hydroxylated α-cristobalite SiO2(101) with 4.9 single silanols per nm², reaction O-H* + SiMe3(NMe2) + H2O → O-SiMe3* + HNMe2 + H2O (first ligand exchange), slab model with a 1.63 nm² lateral cell | rev-vdW-DF2//r2SCAN+rVV10 (remark: not checked against measurements) | coadsorption energy Eco-ads of both molecules before they react, negative if bound: -1.61 eV | reaction energy ΔE, separated reactants → separated products: -0.91 eV | E_rxn with the gaseous product still adsorbed, relative to the separated reactants: -1.86 eV | total E_des of the two product gases: 0.95 eV